Computed values

We ran r2SCAN on the (100) surface of TaRhNiCu in I-4m2 (5.7 Å film) and found that its vacuum work function is 4.59 eV.
We ran r2SCAN+rVV10 on the neutral Vac_Ca defect in a sheet of MnCa2Br6 (supercell size: 27 atoms) and found that its electron affinity χ is 6.57 eV.
We ran PBEsol on Sc3Cu6Ga5 in C2/m and found that its D(E) averaged from about 0.4 eV below to about 0.4 eV above EF is 0.501 states/eV per atom.
When NiCo2Ru3WTi in I2_12_12_1, No. 24 is calculated with PBEsol, the cell volume per atom is 12.6 Å3/atom.